First-principles data

formula & symmetry & system & theory & remark & result \\
\hline
PdSSe & P2$_{1}$3 & - & SevenNet-0 (machine-learned potential) & - & V/N 19 Å³ per atom \\
MoTe$_{16}$WZr$_{2}$ & I422 & - & SevenNet-l3i5 (machine-learned potential) & - & V/N 31 Å³ per atom \\
Heusler TiFe2Sn & Fm-3m & Sb substituting for Sn, 1 in 8 & r²SCAN & doubtful & spin polarization near the Fermi level -42.23 % \\
GaInSe$_{2}$ & - & 2D sheet & GGA-PBEsol & - & calculated bandgap energy 1.8 eV \\
C$_{3}$GeSi$_{4}$ & Amm2 & In$_\text{Si}$ defect (next to 4 C), 1 of 16 replaced & LDA & doubtful: it includes the strain energy of another functional's geometry & ΔE$_{sub}$ -0.1 eV \\
Cu & Fm-3m & neutral Cu vacancy, 27-atom cell & PBE+U & - & DOS within ~0.4 eV of E$_{F}$ 0.222 states/eV per atom \\
CNNbTa(11$\bar{2}$0) & P3m1 & 7.5 Å thick & GGA-PBEsol & - & specific surface energy 3.4 J/m² \\
zincblende CdS(110) & - & 12.4 Å thick & WC & - & specific surface energy 0.5 J/m² \\
Fe2PtPd & I4/mmm & (100) surface, 3.8 Å film & r2SCAN+rVV10 & doubtful: it includes the strain energy of another functional's geometry & specific surface energy 2.3 J/m² \\
AuBi$_{4}$CuSn$_{4}$ & C2 & - & r²SCAN & - & DOS within ~0.2 eV of E$_{F}$ 0.490 states/eV per atom \\
LiPt$_{2}$Sn(10$\bar{1}$0) & P6$_{3}$/mmc & 11.7 Å thick & SevenNet-0 (machine-learned potential) & - & specific surface energy 1.0 J/m² \\
W2MoS3Se3 & Cm & - & PBE+D3(BJ) & - & avg. interlayer spacing 6.202 Å \\
CMo & F$\bar{4}$3m & - & GGA-PBEsol & - & V/N 13 Å³ per atom \\
Al$_{3}$As$_{4}$Ga & Pm & - & GGA-PBEsol & - & E$_{f}$ -0.4 eV per atom \\
Al$_{2}$AsSb & P3m1 & neutral V$_\text{Sb}$ defect, supercell size: 36 atoms, reference: pure elements & r2SCAN+rVV10 & doubtful: it includes the strain energy of another functional's geometry & formation enthalpy 3.2 eV \\
Ir$_{3}$Pt(010) & Pmmn & 3.8 Å thick & GGA-PBEsol & - & DOS within ~0.2 eV of E$_{F}$ 1.704 states/eV per atom \\